Compound, Case, Theory, Zero-point energy [eV]
gaseous NbF2⁺, "triplet, cation of: niobium difluoride", ωB97X-D3(BJ), 0.103